With rev-vdW-DF2, we obtain for MoSeTe [P-6m2] a mean electron mass of 0.70 m_e. With DFT (PBE), we obtain for TaWSi2 [R-3m] a volume of 16.5 Å³/atom. Calculations on AgCoCu<sub>3</sub> [Imm2, No. 44] with EAM (force field) (remark: doubtful: it relaxed to a cell whose proportions differ from the given one's by over 8%; without LO-TO splitting) yield a top optical phonon of 254 cm-1. Calculations on GaIn<sub>2</sub>N<sub>5</sub>Sc<sub>2</sub> [R3m, No. 160] (+3% [0001] uniaxial strain, lateral dimensions fixed) with DFT (PBEsol) yield a mean distance to the nearest neighbour of 2.253 Å, a shortest distance from In to its first shell of neighbours of 2.315 Å and a longest distance from In to its first shell of neighbours of 2.342 Å.